Calculated properties

diamond-cubic Ge (Fd-3m), interstitial Cu, charge +1 by HSE06 hybrid DFT (remark: rough, as it relaxed to another structure than r2SCAN's; that move may be an artifact of one k-point) => distance from Cu to Ge (the nearest Ge) 2.51 Å, distance from Cu to Ge (the 2nd to 4th nearest Ge) 2.54 Å, distance from Cu to Ge (the 5th to 7th nearest Ge) 2.84 Å, distance from Cu to Ge (the 8th to 10th nearest Ge) 2.89 Å